First-principles data

Calculations on LiGeTe2 [P-1] with r²SCAN yield an area-weighted mean surface energy from the Wulff construction of 0.19 J m⁻², a proportion of the equilibrium particle surface occupied by the dominant facet type of 41 %, an equilibrium crystal shape (ECS) flatness of 1.507, an elongation of the Wulff shape of 1.86 and a formation energy of a 5-nanometer particle of -0.444 eV/atom.
Calculations on tetragonal Mo3W4V2 [I4/mmm] with r²SCAN yield an area-weighted mean surface energy from the Wulff construction of 3.33 J m⁻², a proportion of the equilibrium particle surface occupied by the dominant facet type of 44 %, an equilibrium crystal shape (ECS) flatness of 1, an elongation of the Wulff shape of 1, a sphericity (Wulff construction) of 0.96 and a formation energy of a 5-nanometer particle of 0.320 eV/atom.
Calculations on LaCoN3 [P21/m] with r²SCAN (remark: with most of the surface rearranged) yield an area-weighted mean surface energy from the Wulff construction of 0.33 J m⁻², a proportion of the equilibrium particle surface occupied by the dominant facet type of 37 %, an equilibrium crystal shape (ECS) flatness of 1.238, an elongation of the Wulff shape of 1.15, a sphericity (Wulff construction) of 0.84 and a formation energy of a 5-nanometer particle of -0.371 eV/atom.
Calculations on cubic Laves phase W2Zr with r²SCAN yield an area-weighted mean surface energy from the Wulff construction of 3.16 J m⁻², an equilibrium crystal shape (ECS) flatness of 1, an elongation of the Wulff shape of 1, a sphericity (Wulff construction) of 0.98 and a formation energy of a 5-nanometer particle of 0.312 eV/atom.
Calculations on monoclinic V2Lu2O7 [C2/m] with r2SCAN+rVV10 yield an area-weighted mean surface energy from the Wulff construction of 1.20 J m⁻², a proportion of the equilibrium particle surface occupied by the dominant facet type of 24 %, an equilibrium crystal shape (ECS) flatness of 1.01, an elongation of the Wulff shape of 1.253, a sphericity (Wulff construction) of 0.92 and a formation energy of a 5-nanometer particle of -3.112 eV/atom.
With r²SCAN, we obtain for monoclinic MoLuO4 [P2/c] an area-weighted mean surface energy from the Wulff construction of 0.97 J m⁻², a proportion of the equilibrium particle surface occupied by the dominant facet type of 39 %, an equilibrium crystal shape (ECS) flatness of 1.11, an elongation of the Wulff shape of 1.26, a sphericity (Wulff construction) of 0.896 and a formation energy of a 5-nanometer particle of -2.792 eV/atom.
Calculations on trigonal Hf3K2Se6 [P-31m] with r²SCAN (remark: with most of the surface rearranged) yield an area-weighted mean surface energy from the Wulff construction of 0.33 J m⁻², a proportion of the equilibrium particle surface occupied by the dominant facet type of 65 %, an equilibrium crystal shape (ECS) flatness of 1.061, an elongation of the Wulff shape of 1, a sphericity (Wulff construction) of 0.87 and a formation energy of a 5-nanometer particle of -1.471 eV/atom.
With r²SCAN, we obtain for orthorhombic CdHg2Se3 [Imm2] an area-weighted mean surface energy from the Wulff construction of 0.24 J m⁻², a proportion of the equilibrium particle surface occupied by the dominant facet type of 41 %, an equilibrium crystal shape (ECS) flatness of 1.219, an elongation of the Wulff shape of 1.02, a sphericity (Wulff construction) of 0.93 and a formation energy of a 5-nanometer particle of -0.365 eV/atom.
Calculations on Ta4CN [P-3m1] with r²SCAN yield an area-weighted mean surface energy from the Wulff construction of 2.41 J m⁻², an equilibrium crystal shape (ECS) flatness of 1.037, an elongation of the Wulff shape of 1, a sphericity (Wulff construction) of 0.87 and a formation energy of a 5-nanometer particle of -0.533 eV/atom.
With r²SCAN, we obtain for orthorhombic Sc4AsS2 [Pnma] an area-weighted mean surface energy from the Wulff construction of 1.106 J m⁻², an equilibrium crystal shape (ECS) flatness of 1.04, an elongation of the Wulff shape of 1.1, a sphericity (Wulff construction) of 0.96 and a formation energy of a 5-nanometer particle of -1.510 eV/atom.
With r2SCAN+rVV10, we obtain for monoclinic SnBaSb2 [P21/m] an area-weighted mean surface energy from the Wulff construction of 0.53 J m⁻², a proportion of the equilibrium particle surface occupied by the dominant facet type of 21 %, an equilibrium crystal shape (ECS) flatness of 1.161, an elongation of the Wulff shape of 1.04, a sphericity (Wulff construction) of 0.93 and a formation energy of a 5-nanometer particle of -0.518 eV/atom.
Calculations on Gd3InO6 [Ia-3] with r²SCAN yield an area-weighted mean surface energy from the Wulff construction of 0.921 J m⁻², an equilibrium crystal shape (ECS) flatness of 1, an elongation of the Wulff shape of 1 and a formation energy of a 5-nanometer particle of -3.090 eV/atom.
With r2SCAN+rVV10, we obtain for tetragonal Cd4CuSe5 [I-4m2] (face: (1 1 10)) an area-weighted mean surface energy from the Wulff construction of 0.47 J m⁻², a proportion of the equilibrium particle surface occupied by the dominant facet type of 62 %, an equilibrium crystal shape (ECS) flatness of 1, an elongation of the Wulff shape of 1.02, a sphericity (Wulff construction) of 0.91 and a formation energy of a 5-nanometer particle of -0.472 eV/atom.
With r2SCAN+rVV10, we obtain for monoclinic Cu3BaSe3 [C2/m] an area-weighted mean surface energy from the Wulff construction of 0.468 J m⁻², a proportion of the equilibrium particle surface occupied by the dominant facet type of 31 %, an equilibrium crystal shape (ECS) flatness of 1.13, an elongation of the Wulff shape of 1.09, a sphericity (Wulff construction) of 0.92 and a formation energy of a 5-nanometer particle of -0.684 eV/atom.
Calculations on monoclinic Ni15FeSb4 [P21/m] with r²SCAN yield an area-weighted mean surface energy from the Wulff construction of 1.38 J m⁻² and a proportion of the equilibrium particle surface occupied by the dominant facet type of 34 %.
Calculations on trigonal InBi4Te7 [P-3m1] with GGA-PBEsol yield an area-weighted mean surface energy from the Wulff construction of 0.18 J m⁻², a proportion of the equilibrium particle surface occupied by the dominant facet type of 60 %, an equilibrium crystal shape (ECS) flatness of 3.535, an elongation of the Wulff shape of 1 and a formation energy of a 5-nanometer particle of -0.155 eV/atom.
With r2SCAN+rVV10, we obtain for Nb4O5 [Cmmm] an area-weighted mean surface energy from the Wulff construction of 1.463 J m⁻², a proportion of the equilibrium particle surface occupied by the dominant facet type of 48 %, an equilibrium crystal shape (ECS) flatness of 1.82, an elongation of the Wulff shape of 1.18, a sphericity (Wulff construction) of 0.81 and a formation energy of a 5-nanometer particle of -2.271 eV/atom.
Calculations on CuGaSe2 [P-4m2] with r2SCAN+rVV10 yield an area-weighted mean surface energy from the Wulff construction of 0.57 J m⁻², a proportion of the equilibrium particle surface occupied by the dominant facet type of 69 %, an equilibrium crystal shape (ECS) flatness of 1.3, an elongation of the Wulff shape of 1, a sphericity (Wulff construction) of 0.91 and a formation energy of a 5-nanometer particle of -0.448 eV/atom.
With GGA-PBEsol, we obtain for monoclinic Ti6N5 [C2/m] an area-weighted mean surface energy from the Wulff construction of 1.727 J m⁻², a proportion of the equilibrium particle surface occupied by the dominant facet type of 67 %, an equilibrium crystal shape (ECS) flatness of 1, an elongation of the Wulff shape of 1.03, a sphericity (Wulff construction) of 0.81 and a formation energy of a 5-nanometer particle of -1.690 eV/atom.
Calculations on orthorhombic W3TaB4 [Pmm2] with r²SCAN yield an area-weighted mean surface energy from the Wulff construction of 2.70 J m⁻², an equilibrium crystal shape (ECS) flatness of 1.04, an elongation of the Wulff shape of 1.01, a sphericity (Wulff construction) of 0.92 and a formation energy of a 5-nanometer particle of -0.266 eV/atom.
Calculations on rock-salt ScSe [Fm-3m] with r²SCAN yield an area-weighted mean surface energy from the Wulff construction of 0.443 J m⁻², a proportion of the equilibrium particle surface occupied by the dominant facet type of 100 %, an equilibrium crystal shape (ECS) flatness of 1, an elongation of the Wulff shape of 1 and a formation energy of a 5-nanometer particle of -1.718 eV/atom.
With r2SCAN+rVV10, we obtain for orthorhombic ZnMg3Se4 [Pmn21] an area-weighted mean surface energy from the Wulff construction of 0.63 J m⁻², an equilibrium crystal shape (ECS) flatness of 1.07 and a formation energy of a 5-nanometer particle of -1.158 eV/atom.
Calculations on tetragonal BeZn3Te4 [I-42m] with r2SCAN+rVV10 yield an area-weighted mean surface energy from the Wulff construction of 0.47 J m⁻², a proportion of the equilibrium particle surface occupied by the dominant facet type of 67 %, an equilibrium crystal shape (ECS) flatness of 1, an elongation of the Wulff shape of 1, a sphericity (Wulff construction) of 0.905 and a formation energy of a 5-nanometer particle of -0.407 eV/atom.
Calculations on monoclinic Ti4TbN6 [C2/m] with r²SCAN yield an area-weighted mean surface energy from the Wulff construction of 1.20 J m⁻², a proportion of the equilibrium particle surface occupied by the dominant facet type of 63 %, an equilibrium crystal shape (ECS) flatness of 1.062, an elongation of the Wulff shape of 1.02, a sphericity (Wulff construction) of 0.84 and a formation energy of a 5-nanometer particle of -1.633 eV/atom.
With r2SCAN+rVV10, we obtain for orthorhombic InMnCuSe3 [C2221] an area-weighted mean surface energy from the Wulff construction of 0.60 J m⁻², a proportion of the equilibrium particle surface occupied by the dominant facet type of 35 %, an equilibrium crystal shape (ECS) flatness of 1.07, an elongation of the Wulff shape of 1.05, a sphericity (Wulff construction) of 0.914 and a formation energy of a 5-nanometer particle of -0.537 eV/atom.
With r²SCAN, we obtain for orthorhombic Pd3Mn2 [Cmmm] an area-weighted mean surface energy from the Wulff construction of 1.655 J m⁻², an equilibrium crystal shape (ECS) flatness of 1, an elongation of the Wulff shape of 1, a sphericity (Wulff construction) of 0.94 and a formation energy of a 5-nanometer particle of -0.289 eV/atom.
With GGA-PBEsol, we obtain for Lu2Ni2GaGe3 [Amm2] an area-weighted mean surface energy from the Wulff construction of 1.324 J m⁻², an equilibrium crystal shape (ECS) flatness of 1.01, an elongation of the Wulff shape of 1.21, a sphericity (Wulff construction) of 0.94 and a formation energy of a 5-nanometer particle of -0.503 eV/atom.
Calculations on tetragonal Ag2Lu [I4/mmm] with GGA-PBEsol yield an area-weighted mean surface energy from the Wulff construction of 1.346 J m⁻², a proportion of the equilibrium particle surface occupied by the dominant facet type of 31 %, an equilibrium crystal shape (ECS) flatness of 1, an elongation of the Wulff shape of 1.13, a sphericity (Wulff construction) of 0.94 and a formation energy of a 5-nanometer particle of -0.133 eV/atom.
Calculations on rhombohedral MnPSe3 [R-3] with r2SCAN+rVV10 yield an area-weighted mean surface energy from the Wulff construction of 0.28 J m⁻², a proportion of the equilibrium particle surface occupied by the dominant facet type of 59 %, an equilibrium crystal shape (ECS) flatness of 3.16, an elongation of the Wulff shape of 1, a sphericity (Wulff construction) of 0.76 and a formation energy of a 5-nanometer particle of -0.438 eV/atom.
With r2SCAN+rVV10, we obtain for cubic Zn2PdMg [Fm-3m] an area-weighted mean surface energy from the Wulff construction of 1.25 J m⁻², an equilibrium crystal shape (ECS) flatness of 1, an elongation of the Wulff shape of 1, a sphericity (Wulff construction) of 0.98 and a formation energy of a 5-nanometer particle of -0.224 eV/atom.
With r²SCAN, we obtain for rhombohedral MoZrC2 [R-3m] an area-weighted mean surface energy from the Wulff construction of 1.12 J m⁻², a proportion of the equilibrium particle surface occupied by the dominant facet type of 100 %, an equilibrium crystal shape (ECS) flatness of 1, an elongation of the Wulff shape of 1, a sphericity (Wulff construction) of 0.81 and a formation energy of a 5-nanometer particle of -0.303 eV/atom.
With r2SCAN+rVV10, we obtain for cubic ZnTi3O [Pm-3m] an area-weighted mean surface energy from the Wulff construction of 1.94 J m⁻², an equilibrium crystal shape (ECS) flatness of 1, an elongation of the Wulff shape of 1 and a formation energy of a 5-nanometer particle of -1.054 eV/atom.